Computed values

We ran vdW-DF2 on HfCl₄(ads) on clean Cu(110) (molecular adsorbate, areal density 0.93 nm⁻²) and found that its shortest Hf_ads–Cu_surf bond distance is 2.85 Å.

We ran B2GP-PLYP-D3(BJ)//ωB97X-D3(BJ) on gaseous SiHEt3 (name: triethylsilane) (remark: not checked against measurements) and found that its vertical IP is 9.83 eV and its ionization energy (adiabatic) is 8.90 eV.

We ran rev-vdW-DF2//r2SCAN+rVV10 on the reaction O-H* + Hf(NO3)4 → O-Hf(NO3)3* + HNO3 on amorphous Al₂O₃ surface bearing 7.2 OH groups per nm² (1.11 nm² supercell) (remark: r2SCAN+rVV10 missed its lab check on barriers; includes a surface proton's move; one patch of a glass that a learned potential made; other bonds change too; the slab has a lower form) and found that its activation energy Ea referenced to the adsorbed state is 0.99 eV.

We ran r2SCAN+rVV10 with HSE06 band edges on a chromium interstitial in h-boron nitride (P6₃/mmc, No. 194) (remark: a lower state may be missing; an unsure finite-size correction) and found that its ZPL of the conduction-band-to-defect transition (initial charge state +2) is 4.08 eV, its relaxation energy E_rel (electron capture, initial charge +2) is 0.82 eV, its mean energy of the phonons coupled to electron capture by a center of charge +2 is 86 meV, its classical energy barrier to non-radiative electron capture by the defect in charge state +2 is 3.22 eV and its spectral width of the emission at room temperature (e⁻ capture, initial q = +2) is 0.65 eV.

We ran DFT-PBEsol on wurtzite ZnO with Mg on 66.7% of the cation sites ((0001) film at -2% biaxial strain, one quasi-random Mg32Zn16O48 cell, uniform polarization reversal through the layered hexagonal structure) (remark: not checked against measurements) and found that its ΔEsw (switching barrier) is 262.2 meV per formula unit and its E_reversed − E_initial (dopants fixed in place) is -0.3 meV per formula unit.

When gaseous c-C2H4O (name: ethylene oxide) is calculated with binary-encounter-Bethe (BEB) theory on Hartree-Fock orbitals with an ωB97M-V threshold, the maximum of the total ionization cross section σ_ion(E) for electron collisions is 6.61 Å².

When the reaction Hf(NMe2)4 → Hf(NMe2)3* + NMe2* (Hf(NMe2)4 = tetrakis(dimethylamido)hafnium) at a full inhibitor layer of acetic acid (bound by AcOH → C2H3O2* + ½ H2; 6.8 per nm²) on clean (0001) facet of Co (cell footprint 1.47 nm², gas pressure set to 10 Pa) is calculated with transition-state theory on r2SCAN+rVV10 (remark: not checked against measurements; a structure isn't fully relaxed; from a constrained structure, not a true saddle; the final products' energy is unknown; the inhibitors move aside, over an unknown barrier; with estimated vibrations), the log10 of net reaction events per site per second at 150 °C, disregarding competing reactions is -36.9, the log10 of net reaction events per site per second at 250 °C, disregarding competing reactions is -30.9 and the log10 of net reaction events per site per second at 350 °C, disregarding competing reactions is -26.8.

We ran r2SCAN on r2SCAN+rVV10 geometries on the adsorbed product of the step O-H* + O-Hf(NEtMe)3* → (O)2Hf(NEtMe)2* + HNEtMe (earlier: Hf(NEtMe)4 binds at O-H and loses NEtMe as HNEtMe) on hydroxylated monoclinic HfO₂(1̄11) surface (2.3 terminal OH/nm², 2.3 bridging OH/nm²) (surface coverage 0.76 nm⁻²) (remark: the product may have lower forms) and found that its adsorbate-induced VL shift vs. the surface before adsorption is -0.38 eV.

When the reaction RhO(Cp)* → Rh(Cp)* + O* on Rh(111) is calculated with optB88-vdW//rev-vdW-DF2 (remark: this method puts whole depositions too far uphill), the energy change of the surface reaction, each species adsorbed on its own is -0.27 eV.

We ran a collision-limit estimate on ωB97M(2)//PBE0-D3(BJ) on the gas-phase reaction Sn(nPr)4 → Sn(nPr)3 + nPr (remark: not checked against measurements) and found that its log10 of an upper bound on the high-pressure rate constant in s⁻¹ at 200 °C is -9.6, its log10 of an upper bound on the high-pressure rate constant in s⁻¹ at 300 °C is -4.1 and its log10 of an upper bound on the high-pressure rate constant in s⁻¹ at 400 °C is -0.2.

We ran r2SCAN-D4//ωB97X-D3(BJ) on gaseous Rh(NH2NH)Cl2 and found that its spin-state energy of the triplet with respect to the singlet is 27.0 kJ mol⁻¹.

When interstitial zinc diffusion in pentatitanium trisilicide (P6₃/mcm, No. 193) is calculated with DFT-r2SCAN, the magnetic moment of Zn at the transition state is 0.0 μB, the saddle-point relaxation volume is 15.6 Å^3, the closest Zn-Ti contact in the saddle-point configuration is 2.27 Å and the closest Zn-Si contact in the saddle-point configuration is 2.87 Å.

When an In atom (neighbours O at 2.10, 2.11, 2.12, 2.14 and 2.36 Å; nearest metal Ga at 3.22 Å; 4.22 Å from the defect) at an O vacancy holding one H (charge 0; as H on metal; the missing O was bonded to 1 In, 1 Ga and 2 Zn; nearest metals In at 2.0 Å, In at 2.0 Å, Zn at 2.1 Å, Ga at 2.6 Å and Zn at 3.3 Å) in non-crystalline In–Ga–Zn oxide with [In]:[Ga]:[Zn] = 1:1:2 is calculated with LAK on r2SCAN geometries (remark: not checked against measurements; a learned potential made the glass; it may ionize in a larger cell; the isotropic part lacks core polarization; this form is never the stable one in HSE06), the ¹¹⁵In isotropic hyperfine coupling constant is 141 MHz, the A_min(¹¹⁵In) (hyperfine principal value of smallest magnitude) is 139 MHz, the principal value of A(¹¹⁵In) with the second-largest magnitude is 139 MHz and the largest-magnitude principal value of the ¹¹⁵In hyperfine tensor is 145 MHz.

When the reaction Si-Si + H2O → Si-OH + H-Si of one molecule with one Si-Si bond in silicon-rich amorphous SiN:H network in which H makes up 13% of the atoms (Si₅₂N₅₆H₁₆ cell) (at one 2.37 Å bond picked for a low product, with the attacked Si bonded to 3 N and 1 Si, and the leaving Si to 3 N and 1 Si at angles of 98°, 98° and 117° to the bond, at the transition state) is calculated with r2SCAN+rVV10 (remark: the glass is a bond-switching model), the net charge on the attacked Si by Bader partitioning is 2.81 e, the AIM charge on the departing silicon atom is 2.24 e, the QTAIM charge of the molecule's O atom is -1.32 e and the net atomic charge of the transferred H from Bader analysis is 0.10 e.

When the gas-phase reaction Ta(OEt)5 + NH3 → Ta(NH2)(OEt)4 + EtOH is calculated with r2SCAN-D4//PBE0-D3(BJ) (remark: not checked against measurements; the saddle lies below the separated products; the barrier from the reactants' complex may be much higher), the ΔH‡ (298 K), one step, relative to separated reactants is 7.8 kJ mol⁻¹.

When Zr₂Ir (I4/mcm, No. 140) (after r2SCAN structural relaxation) is calculated with r2SCAN+SOC (remark: the lattice has imaginary phonons at 295 K in one or more functionals), the ballistic conductance per unit area across the (001) plane is 0.482 ×10¹⁵ S/m², the ballistic conductance per unit area across the (100) plane is 0.471 ×10¹⁵ S/m², the ballistic conductance per unit area across the (110) plane is 0.472 ×10¹⁵ S/m², the ballistic conductance per unit area across the (101) plane is 0.502 ×10¹⁵ S/m² and the ballistic conductance per unit area across the (111) plane is 0.498 ×10¹⁵ S/m².

When Ge-doped β-Ga₂O₃ (C2/m, 8.33% of Ga sites substituted, 3.2×10²¹ cm⁻³) (periodically repeated neutral dopants, site with 4 O neighbors and point symmetry m, r2SCAN lattice constants of the pristine host, no SOC) is calculated with HSE06 on r2SCAN geometries (remark: this method missed its lab check; another form is close in energy, and other methods may prefer it; the Fermi level is uncertain), the EF − EV is 5.583 eV and the absorption-edge blueshift is 1.457 eV.

When Er-substituted polar orthorhombic ZrO₂ with Er on 6.25% of cation sites and 1.56% of the O sites vacant to compensate it ((111) film with εxx = εyy = -2% in the film plane, one quasirandom Zr₃₀Er₂O₆₃ supercell, monodomain, index 1 for the long axis, index 3 for the polarization direction relative to fluorite) is calculated with DFT-r2SCAN (remark: not checked against measurements), the piezoelectric modulus d33,f of a laterally clamped film along the surface normal is -3.89 pm/V.

When an isolated system of one neutral chlorine atom and one neutral bromine atom (lowest state found, impact parameter b = 0, vs. Ecm) is calculated with scalar-relativistic r2SCAN (remark: not checked against measurements), the minimum internuclear distance at a collision energy of 1000 eV is 0.526 Å and the minimum internuclear distance at a collision energy of 3000 eV is 0.3503 Å.

We ran HSE06 on r2SCAN geometries on an In atom (bonded to 6 O; to 5 O without the defect; 2.64 Å from the defect) at interstitial H (charge +1; as a hydroxyl; nearest metals In at 2.6 Å, In at 2.6 Å, In at 2.7 Å, Ga at 2.8 Å and Ga at 2.9 Å) in non-crystalline In–Ga–Zn oxide with [In]:[Ga]:[Zn] = 3:1:2 (remark: such values missed their lab check, which had only other elements; a learned potential made the glass) and found that its ¹¹⁵In NQCC (C_Q) is 171 MHz.

When an O atom (bonded to 2 In and 2 Zn; 3.56 Å from the defect) at an O vacancy (charge +2; the missing O was bonded to 3 In and 1 Zn; nearest metals In at 2.3 Å, In at 2.7 Å, Zn at 2.7 Å, In at 2.8 Å and In at 3.4 Å) in amorphous In-Ga-Zn oxide (In:Ga:Zn = 5:1:3) is calculated with LAK on r2SCAN geometries (remark: such values missed their lab check; a learned potential made the glass; includes a lasting rearrangement of the glass), the ¹⁷O quadrupole coupling constant (C_Q) is -2.01 MHz.

We ran CCSD(T)//ωB97X-D3(BJ) on the gas-phase dissociative ionization e⁻ + MoBr3 → MoBr2⁺ + Br + 2 e⁻ (remark: not checked against measurements) and found that its thermochemical threshold at 0 K is 11.71 eV.

We ran r2SCAN on r2SCAN+rVV10 geometries on one H2O molecule in amorphous SiO2 (at one cell's lowest site, centred 2.69 Å from the nearest atom of the undisturbed glass, closest contact H to O 2.06 Å) (remark: not checked against measurements; a learned potential made the glass) and found that its solution energy (relative to the free gas, negative if bound) is -0.30 eV.

We ran r2SCAN+rVV10 on the etch reaction ZnCl2(s) + 2 CH4(g) → Zn(CH3)2(g) + 2 HCl(g) of bulk ZnCl2 (Pna21) and found that its total reaction energy per atom removed is 4.73 eV.

We ran r2SCAN ΔSCF on a Ti atom (bonded to 1 O at 1.70 Å and 5 N at 2.13 to 2.47 Å; bonded to the added O; 0.3 Å outside the electrode's outer plane against the amorphous SiO2) at interstitial O (2.0 Å into the amorphous SiO2 from the electrode's outer plane) in a stack of amorphous HfO2 and amorphous SiO2 between TiN(001) electrodes with 1.7 more O per nm² (remark: atoms' shifts narrowly missed their lab check; one small model of the interface) and found that its EB(Ti 2p, with defect) − EB(Ti 2p, same atom without defect) is 0.60 eV.

We ran DFT-r2SCAN on As on In's site in zinc-blende InP (F-43m) (in its lowest form at each charge) and found that its relaxation volume in charge state +2 with the Fermi level at the valence band maximum is -4.3 Å^3, its trace of the relaxation volume tensor for q = +2, EF at the CBM is 23.1 Å^3, its strain derivative of the defect formation energy, dE_f/dε, for biaxial tension in the (001) plane, q = +2, EF at the VBM is 17 meV/% and its strain derivative of the defect formation energy under uniaxial tension along [110], charge state +2, Fermi level at the VBM is 8 meV/%.

We ran RPBE on Heusler AgAuZn₂ (remark: not checked against measurements) and found that its combined area of the spin-up and spin-down Fermi surfaces is 34.6 Å⁻², its average carrier speed at the Fermi level is 14.1 ×10⁵ m/s and its density of states at the Fermi level is 0.256 states/(eV atom).

When an N atom (bonded to H and 2 C, and to Si of the surface) of intact adsorbed HNEt2 on bare (100)-oriented silicon surface with asymmetric dimers in a primitive (2×2) pattern (surface coverage 0.85 nm⁻²) is calculated with PBEsol ΔSCF on r2SCAN+rVV10 geometries, the N 1s binding energy (referenced to the vacuum level of the adsorbate-free surface, calibrated to one measured line) is 406.02 eV.

We ran rev-vdW-DF2 on r2SCAN+rVV10 geometries on one N2 molecule on free-standing monolayer 1H-MoS2 with one Mo vacancy (remark: r2SCAN+rVV10 missed its lab check on the few such cases measured; the gas bonds to the opening on its way, and may stay there; partly strain, at r2SCAN+rVV10's lattice constant) and found that its ETS − E_sheet − E_gas for permeation is 3.19 eV and its Ea for membrane permeation (from the physisorbed state) is 3.28 eV.

When a junction of two bcc Mo(110) electrodes separated by C at 3.6 atoms per nm² (listed in order from bottom to top, close-packed rows aligned in plane) is calculated with DFT-PBEsol (remark: the same calculation in r2SCAN missed its lab check; an idealized interface), the work of separation W_sep at the weakest plane is 5.74 J m-2.

We ran DFT-PBEsol on C interstitial at the 1/3⟨11-20⟩(0001) edge dislocation in ruthenium (P6₃/mmc, No. 194) (b = 1/3⟨11-20⟩, ξ ∥ ⟨1-100⟩, gliding on (0001), periodic images of the defect 9.3 Å apart along the line) (remark: the same calculation in r2SCAN missed its lab check in other metals) and found that its defect–dislocation interaction energy, with attraction counted as positive is 1.79 eV.

When heavily Cd-doped GaN (P6₃mc) at a doping level of 9.2×10²⁰ cm⁻³ (2.08% of Ga replaced) (regularly spaced neutral dopants, constrained to the pristine r2SCAN cell) is calculated with DFT-r2SCAN (remark: not checked against measurements), the change in the Fermi level's distance below the VBM on including SOC (rigid bands of the undoped host holding as many holes) is 0.002 eV.